Calculated properties

HSE06 run on Ba4AgGe (C2/c) (remark: doubtful: it includes the strain energy of another functional's geometry) finished: formation energy = -0.3 eV/atom
HSE06 run on Ga3Rh4Hf (P4/mmm), neutral Rh antisite on the Ga site (RhGa) (site 1 of 3), supercell size: 32 atoms finished: DOS within ~0.4 eV of EF = 0.291 states/eV per atom
PBEsol run on BiAs3Se6 (P2_1/m), (010) facet, slab thickness = 3.8 Å finished: specific surface energy = 0.2 J/m2
r2SCAN run on Co2Rh2MoTa3 (Fmm2) finished: DOS within ~0.4 eV of EF = 0.783 states/eV per atom, largest normal-mode wavenumber at the simulation cell's Brillouin-zone center = 246.3 cm⁻¹, enthalpy of mixing ΔH_mix from the Pmmm end members Mo2RhCo and Ta2RhCo = -12.2 meV per atom
PBEsol run on CrPdO4 (I4_1md), (110) facet, slab thickness = 4.5 Å finished: magnetic moment per atom = 0.0 μ_B/atom
r2SCAN run on Hf2Sc7 (P-31m) finished: formation energy = 0.1 eV/atom
r2SCAN run on BiCaBa2O6 (R-3), neutral vacancy on the O sublattice (VO), supercell size: 30 atoms finished: DOS within ~0.4 eV of EF = 0.619 states/eV per atom
HSE06 run on TiW2SiC4 (P3m1), B substituting for C (BC) (next to 4 W), 1 out of 16 finished: substitutional energy = 0.3 eV
r2SCAN run on VTa2TiC3 (R3m), Si substituting for C (Si_C) (next to 3 Ta and 3 V), 1 out of 12 (remark: doubtful: the average over energy may be far from the value at the Fermi level itself, and can even change the other way) finished: DOS within ~0.4 eV of EF = 0.519 states/eV per atom
r2SCAN+SOC run on Bi2Rh3S2 (R-3m), neutral vacancy on the Rh sublattice (VRh), supercell size: 28 atoms finished: DOS within ~0.4 eV of EF = 0.515 states/eV per atom
PBEsol run on Ga3Mn2Ti (Cmmm), (100) facet, slab thickness = 5.7 Å (remark: doubtful) finished: specific surface energy = 1.6 J/m2
HLE16 run on AlIn2NP2 (Imm2), (010) facet, slab thickness = 9.8 Å finished: E_vac − E_VBM = 5.7 eV
r2SCAN run on InCu2Gd, (110) thin film, thickness ≈ 9 Å, Ti substituted for the outermost Gd finished: calculated band gap Eg = 0.0 eV
HSE03 run on Hf2ZnN, (11-20) film, about 10 Å thick (on the ordered crystal's own axes), with Cd for the outermost Zn (remark: doubtful: this k-mesh is coarse for a metal) finished: work function = 3.5 eV
HSE06 run on ordered Hf0.5Zr0.5Al2 (F-43m), Sc substituting for Zr (ScZr), 1 out of 4 finished: substitutional energy = 0.3 eV
LDA run on bcc Fe (Im-3m), (110) surface, 11.8 Å film finished: work function = 5.3 eV [measured: work function 5 eV (single crystal, (110) face)]